We ran harmonic transition-state theory on rev-vdW-DF2 on the reaction Rh(CH2CHCHCH2)(Cp)* + H* → Rh(CH2CHCHCH2)* + CpH* on Rh(211) precovered with 11.2 H per nm² (1.78 nm² cell) (remark: this method missed its lab check on clean surfaces' barriers; the barrier may be too low, as DFT didn't follow the whole path; DFT didn't follow the whole path; may be too fast, as any rise to the separated fragments isn't counted) and found that its log10(kf/s⁻¹) at 200 °C, per site at unit coverages is 5.6, its log10(kf/s⁻¹) at 300 °C, per site at unit coverages is 6.9 and its log10(kf/s⁻¹) at 400 °C, per site at unit coverages is 7.9.

We ran harmonic transition-state theory on rev-vdW-DF2 on the reaction Ir(C2H4)2(acac)* → Ir(C2H4)2* + acac* on Ir(111) precovered with 23.0 B per nm² (1.61 nm² cell, acac: acetylacetonate) (remark: this method missed its lab check on clean surfaces' barriers; the layer has a lower arrangement that the search missed; the barrier may be too high, as the path starts above the reactants' lowest state; the search may have missed a lower arrangement of the layer; the saddle is mainly another motion than the bond's breaking; may be too fast, as any rise to the separated fragments isn't counted) and found that its log10 of the rate constant of the forward reaction in s⁻¹ at 200 °C is 7.0, its log10 of the rate constant of the forward reaction in s⁻¹ at 300 °C is 8.2, its log10 of the rate constant of the forward reaction in s⁻¹ at 400 °C is 9.1 and its log10 of the reactive uptake coefficient per gas-surface collision at T = 300 °C is 0.0.

We ran harmonic transition-state theory on r2SCAN+rVV10//rev-vdW-DF2 on the reaction SiH2I2* → SiHI2* + H* on Si-terminated tetragonal MoSi2(112) precovered with 3.6 (Cp) per nm² (1.65 nm² surface supercell) (remark: the same calculation in rev-vdW-DF2 missed its lab check on clean surfaces' barriers; the layer rearranges into a higher form than its reference, and a lower one may exist; the search may have missed a lower arrangement of the layer; the barrier may be too low, as DFT didn't follow the whole path) and found that its log10 of the rate constant of the forward reaction in s⁻¹ at 200 °C is -2.3, its log10 of the rate constant of the forward reaction in s⁻¹ at 300 °C is 0.2, its log10 of the rate constant of the forward reaction in s⁻¹ at 400 °C is 2.0, its log10 of the reverse rate constant in s⁻¹ at 300 °C, per site at unit coverages is 1.4 and its log10 γ (reaction probability per gas-phase collision with the surface, no blocking by the layer, 300 °C) is -13.1.

When Ni(CH2CHCH2)2* ⟶ Ni(CH2CHCH2)(CH2CCH2)* + H* at the Ni-terminated (100) facet of δ-phase Ni2Si (lattice constants b < a < c) is calculated with harmonic transition-state theory on rev-vdW-DF2 (remark: this method missed its lab check on barriers), the log10 of the rate constant of the forward reaction in s⁻¹ at 200 °C is 3.8, the log10 of the rate constant of the forward reaction in s⁻¹ at 300 °C is 5.4 and the log10 of the rate constant of the forward reaction in s⁻¹ at 400 °C is 6.5.

We ran harmonic transition-state theory on rev-vdW-DF2 on the reaction HI* → H* + I* on Mo(110) precovered with 1.7 PhEt per nm² (1.75 nm² cell, PhEt: ethylbenzene) (remark: this method missed its lab check on clean surfaces' barriers; the search may have missed a lower arrangement of the layer; the saddle is mainly another motion than the bond's breaking) and found that its log10 of the rate constant of the forward reaction in s⁻¹ at 200 °C is 12.3, its log10 of the rate constant of the forward reaction in s⁻¹ at 300 °C is 12.3, its log10 of the rate constant of the forward reaction in s⁻¹ at 400 °C is 12.3 and its log10 of the reverse rate constant in s⁻¹ at 300 °C, per site at unit coverages is -9.0.

When bond scission in Ta(CH3)2(NH)Cl* to give Ta(CH3)(NH)Cl* and CH3* on the N-terminated ε-TaN(10-11) slab is calculated with harmonic transition-state theory on r2SCAN+rVV10//rev-vdW-DF2 (remark: the same calculation in rev-vdW-DF2 missed its lab check on barriers), the log10 of the rate constant of the forward reaction in s⁻¹ at 200 °C is 6.2, the log10 of the rate constant of the forward reaction in s⁻¹ at 300 °C is 7.5, the log10 of the rate constant of the forward reaction in s⁻¹ at 400 °C is 8.4 and the log10 of the reverse rate constant in s⁻¹ at 300 °C, per site at unit coverages is 0.7.

When adsorbed CHCOH → adsorbed CCOH + adsorbed H on η2-CuAl(001) with Al/Cu termination, lattice axes labelled so that b < c < a is calculated with harmonic transition-state theory on rev-vdW-DF2 (remark: this method missed its lab check on barriers), the log10 of the rate constant of the forward reaction in s⁻¹ at 200 °C is -2.2, the log10 of the rate constant of the forward reaction in s⁻¹ at 300 °C is 0.4, the log10 of the rate constant of the forward reaction in s⁻¹ at 400 °C is 2.3, the log10 of the reverse rate constant in s⁻¹ at 300 °C, per site at unit coverages is 4.1 and the log10 of the reactive uptake coefficient per gas-surface collision at T = 300 °C is 0.0.

When the reaction RuCp2* + O* → Ru(Cp)* + cyclo[CH(O)CHCHCHCH]* on Ru(10-15) precovered with 8.9 O per nm² (1.69 nm² cell) is calculated with harmonic transition-state theory on rev-vdW-DF2 (remark: this method missed its lab check on clean surfaces' barriers; the layer rearranges into a higher form than its reference, and a lower one may exist; an adsorbate's ring lies on the surface, and has nearly left its metal; the layer rearranges into a lower form than its reference; the layer has a lower arrangement that the search missed; the barrier may be far too high, as the path may not begin at the reactant's lowest pose; the search may have missed a lower arrangement of the layer; the barrier may be too low, as DFT didn't follow the whole path; a lower path may have been missed; only an estimate, as no saddle converged; may be too fast, as any rise to the separated fragments isn't counted), the log10(kf/s⁻¹) at 200 °C, per site at unit coverages is -12.1, the log10(kf/s⁻¹) at 300 °C, per site at unit coverages is -7.6 and the log10(kf/s⁻¹) at 400 °C, per site at unit coverages is -4.5.

We ran harmonic transition-state theory on RPBE//rev-vdW-DF2 on the reaction Al(N(CH3)2)(C2H5)* → Al(N(CH3)2)* + C2H5* on Al-terminated D023-ZrAl3(110) and found that its log10 of the rate constant of the forward reaction in s⁻¹ at 200 °C is 5.1, its log10 of the rate constant of the forward reaction in s⁻¹ at 300 °C is 6.4, its log10 of the rate constant of the forward reaction in s⁻¹ at 400 °C is 7.4 and its log10 of the reverse rate constant in s⁻¹ at 300 °C, per site at unit coverages is 10.6.

When the surface reaction NiCl2(ads) → NiCl(ads) + Cl(ads) on NiAl(110) (Al/Ni termination, Al precoverage 12.8 nm⁻²) (0.94 nm² surface supercell) is calculated with harmonic transition-state theory on optB88-vdW//rev-vdW-DF2 (remark: the same calculation in rev-vdW-DF2 missed its lab check on clean surfaces' barriers; it may split as it lands), the log10 of the rate constant of the forward reaction in s⁻¹ at 200 °C is 6.3, the log10 of the rate constant of the forward reaction in s⁻¹ at 300 °C is 7.4 and the log10 of the rate constant of the forward reaction in s⁻¹ at 400 °C is 8.2.

When the reaction Al(Me-amd)(C2H5)* → Al(Me-amd)* + C2H5* on Al-terminated Ni2Al3(10-11) (Me-amd: N,N'-dimethylacetamidinate) is calculated with harmonic transition-state theory on RPBE//rev-vdW-DF2 (remark: the barrier may be far too high, as the top wasn't joined to the reactant; no saddle, as the path falls straight to the products), the log10 of the rate constant of the forward reaction in s⁻¹ at 200 °C is 5.7, the log10 of the rate constant of the forward reaction in s⁻¹ at 300 °C is 7.4, the log10 of the rate constant of the forward reaction in s⁻¹ at 400 °C is 8.5 and the log10 of the reverse rate constant in s⁻¹ at 300 °C, per site at unit coverages is 11.2.

When the reaction Hf(MeCp)(NH3)* → Hf(NH3)* + (MeCp)* on Hf/N-terminated HfN(100) is calculated with harmonic transition-state theory on r2SCAN+rVV10//rev-vdW-DF2 (remark: the same calculation in rev-vdW-DF2 missed its lab check on barriers; the saddle has no imaginary mode on a rigid slab; DFT didn't follow the whole path), the log10 of the rate constant of the forward reaction in s⁻¹ at 200 °C is 1.6, the log10 of the rate constant of the forward reaction in s⁻¹ at 300 °C is 3.6, the log10 of the rate constant of the forward reaction in s⁻¹ at 400 °C is 5.0 and the log10 of the reverse rate constant in s⁻¹ at 300 °C, per site at unit coverages is 8.1.

We ran harmonic transition-state theory on optB88-vdW//rev-vdW-DF2 on the reaction CH2C(CH)NH* → CH2C(CH)N* + H* on Al/Cu-terminated θ-CuAl2(101) (remark: the same calculation in rev-vdW-DF2 missed its lab check on barriers; a pose that displaces a surface atom is lower) and found that its log10 of the rate constant of the forward reaction in s⁻¹ at 200 °C is 3.5, its log10 of the rate constant of the forward reaction in s⁻¹ at 300 °C is 5.2 and its log10 of the rate constant of the forward reaction in s⁻¹ at 400 °C is 6.3.

When the reaction ZrCp2Cl2* + SiH3* → ZrCp2Cl* + SiH3Cl* on Si-terminated ZrSi2(021) (axes c < a < b) is calculated with harmonic transition-state theory on RPBE//rev-vdW-DF2 (remark: the barrier may be far too high, as the path may not begin at the reactant's lowest pose), the log10(kf/s⁻¹) at 200 °C, per site at unit coverages is -2.3, the log10(kf/s⁻¹) at 300 °C, per site at unit coverages is 0.3, the log10(kf/s⁻¹) at 400 °C, per site at unit coverages is 2.1 and the log10 of the reverse rate constant in s⁻¹ at 300 °C, per site at unit coverages is 6.0.

We ran harmonic transition-state theory on r2SCAN+rVV10//rev-vdW-DF2 on the reaction Al(CH3CH(CH2)CH3)2* + RuCl4* → Al(CH3CH(CH2)CH3)2Cl* + RuCl3* on Al/Ru-terminated RuAl(110) (remark: the same calculation in rev-vdW-DF2 missed its lab check on barriers; the slab's lower magnetic state isn't used) and found that its log10(kf/s⁻¹) at 200 °C, per site at unit coverages is 3.9, its log10(kf/s⁻¹) at 300 °C, per site at unit coverages is 5.4, its log10(kf/s⁻¹) at 400 °C, per site at unit coverages is 6.4 and its log10 of the reverse rate constant in s⁻¹ at 300 °C, per site at unit coverages is 6.6.

When the splitting of surface-bound IrF6 into surface-bound IrF5 and F on the Al/Ir-terminated (110) face of IrAl already carrying 3.9 C2H5 adsorbates per square nanometer (1.02 nm² surface supercell) is calculated with harmonic transition-state theory on optB88-vdW//rev-vdW-DF2 (remark: the same calculation in rev-vdW-DF2 missed its lab check on clean surfaces' barriers; may be too fast, as any rise to the separated fragments isn't counted), the log10 of the rate constant of the forward reaction in s⁻¹ at 200 °C is 12.3, the log10 of the rate constant of the forward reaction in s⁻¹ at 300 °C is 12.4, the log10 of the rate constant of the forward reaction in s⁻¹ at 400 °C is 12.4 and the log10 γ (reaction probability per gas-phase collision with the surface, no blocking by the layer, 300 °C) is 0.0.